{"compound": "Ga5Al2Sb7", "space_group": "Imm2, No. 44", "system": "silicon on the gallium site (Si(Ga)) (site 1 of 3), substituted fraction x = 1/10", "method": "LAK", "remark": "doubtful: it includes the strain energy of another functional's geometry", "substitution energy [eV]": 1.7}
{"compound": "macedonite (PTO)", "system": "indium on the lead site (In(Pb)), substituted fraction x = 1/6", "method": "r2SCAN", "remark": "doubtful: it includes the strain energy of another functional's geometry", "substitution energy [eV]": 0.9}
{"compound": "SnSi5C6", "space_group": "P31m", "system": "Al substituting for Si (site 2 of 2), 1 in 15", "method": "r2SCAN", "substitution energy [eV]": 1.3}
{"compound": "CdZnSe2", "space_group": "P-4m2", "system": "Mg substituting for Zn, 1 in 8", "method": "PET-OMAD-S (machine-learned potential)", "substitution energy [eV]": -1.1}
{"compound": "GaAlN2", "space_group": "R3m", "system": "Cd substituting for Al, 1 in 7", "method": "SevenNet-l3i5+D3(BJ) (machine-learned potential)", "substitution energy [eV]": 5.2}
{"compound": "YScAlN3", "space_group": "P3m1, No. 156", "system": "oxygen on the nitrogen site (O(N)) (next to 3 Al and 3 Sc), substituted fraction x = 1/12", "method": "r2SCAN", "remark": "doubtful: it includes the strain energy of another functional's geometry", "substitution energy [eV]": -2.7}
{"compound": "In5P3As2", "space_group": "Cm, No. 8", "system": "antimony on the arsenic site (Sb(As)) (site 2 of 2), substituted fraction x = 1/6", "method": "PBEsol", "substitution energy [eV]": 0.5}
{"compound": "YSc2N3", "space_group": "C2/m, No. 12", "system": "oxygen on the nitrogen site (O(N)) (site 3 of 4), substituted fraction x = 1/12", "method": "r2SCAN+rVV10", "remark": "doubtful: it includes the strain energy of another functional's geometry", "substitution energy [eV]": -3.1}
{"compound": "NaCl-type silver(I) chloride", "system": "nickel on the silver site (Ni(Ag)), substituted fraction x = 1/16", "method": "PBEsol", "remark": "doubtful", "substitution energy [eV]": 1.2}
{"compound": "halite (table salt)", "system": "selenium on the chlorine site (Se(Cl)), substituted fraction x = 1/16", "method": "MACE-MPA-0 (machine-learned potential)", "substitution energy [eV]": 3.2}
{"compound": "IrCu6Al", "space_group": "R-3m, No. 166", "system": "tin on the aluminum site (Sn(Al)), substituted fraction x = 1/4", "method": "SevenNet-0 (machine-learned potential)", "substitution energy [eV]": 0.9}
{"compound": "Al8As7Sb", "space_group": "C2, No. 5", "system": "gallium on the aluminum site (Ga(Al)) (site 2 of 4), substituted fraction x = 1/16", "method": "PBEsol", "substitution energy [eV]": 0.2}